First-principles data

Task: estimate the r²SCAN result for the (100) surface of TiNbO4 (space group Cmmm) (6.6 Å film).
Answer: N(E) within ~0.2 eV of EF 0.401 states/eV per atom

Task: estimate the PBEsol result for neutral As_i in Pd5InAs (space group P4/mmm, tetragonal) (28-atom cell).
Answer: N(E) within ~0.4 eV of EF 0.361 states/eV per atom

Q: What does revPBE+D3(BJ) give for La_Sr in SrGa2 (space group P6/mmm, hexagonal) (1 in 8) (remark: doubtful: it includes the strain energy of another functional's geometry)?
A: The substitution energy is -0.45 eV.

Q: What does LDA give for the (11-20) surface of WC-type NbN (space group P-6m2) (5.9 Å film) (remark: doubtful: it includes the strain energy of another functional's geometry)?
A: The surface energy per unit area is 3.28 J m⁻².

Q: What does PBEsol give for a (010) slab of BaAg2SnSe4 (space group I222, orthorhombic) (7.4 Å film)?
A: The E_vac − E_VBM is 5.35 eV.

Task: estimate the SevenNet-0 (machine-learned potential) result for Cr_Ge in GeSe2 (space group P-3m1, trigonal) (1 in 9) (remark: doubtful: it includes the strain energy of another functional's geometry).
Answer: substitution energy -0.64 eV

Q: What does PBE give for a (110) slab of TiNb2CN2 (space group I4mm, tetragonal) (4.4 Å film)?
A: The N(E) within ~0.2 eV of EF is 0.581 states/eV per atom.

Task: estimate the LDA result for GeSi3C3Sn (space group P3m1, trigonal).
Answer: lattice parameter along the a axis 3.336 Å and c 11.28 Å

Q: What does SevenNet-0+D3(BJ) (machine-learned potential) give for a 2D sheet of 4H-SnS2 (space group P6_3mc, hexagonal) (4 layers)?
A: The cleavage energy is 0.30 J m⁻².

Task: estimate the PBEsol result for the (11-20) surface of NiFe (space group R-3m) (7.4 Å film).
Answer: mean NN distance 2.392 Å, slab thickness between the outermost nuclei 6.123 Å and min. internuclear distance 2.373 Å

Task: estimate the LDA result for alpha-Ga2O3 (space group R-3c) (remark: doubtful: it includes the strain energy of another functional's geometry).
Answer: formation energy -2.13 eV atom⁻¹
In the lab, Ga2O3 (β, monoclinic, C2/m) shows a formation enthalpy of -1089.1 kJ/mol, or -2.2576 eV/atom.

Q: What does LDA give for a (110) slab of MnZnS2 (space group P4/mmm, tetragonal) (9.8 Å film)?
A: The electron work function is 4.33 eV.